Simulation summary

Compound, Space group, Theory, Mean bond length between the Ta site and its 7 nearest neighbours [Å]
Ta2Ti3Si4, P21/c, DFT (r2SCAN), 2.740